Simulation summary

- Nb5Si3 (pentaniobium trisilicide) (P63/mcm, #193), point defect In_Si, 1 in every 12 substituted: r2SCAN (remark: doubtful: the average over energy may be far from the value at the Fermi level itself, and can even change the other way) D(E) averaged from about 0.4 eV below to about 0.4 eV above E_F 0.552 states/eV per atom
- CaRu2As2 (I4/mmm), Sn substituting for As, 1 in 10: mBEEF D(E) averaged from about 0.4 eV below to about 0.4 eV above E_F 0.348 states/eV per atom